PET-OMAD-S (machine-learned potential) run on rhombohedral HfCaN2 (space group R-3m) finished: elastic stiffness coefficient c44 = 122.8 GPa, Poisson's ratio (Hill) = 0.180, longitudinal acoustic velocity (polycrystalline average) = 6.620 km s⁻¹, S-wave velocity of the polycrystalline material = 4.136 km s⁻¹, Debye temperature from elastic constants = 581.2 K